DFT results

- V7Pt (I4/mmm): MACE-MPA-0 (machine-learned potential) Voigt–Reuss–Hill shear modulus 62.54 GPa, VRH-averaged elastic modulus E 170.8 GPa, C11 290.7 GPa, C12 181.2 GPa, C13 168.8 GPa, C33 292.6 GPa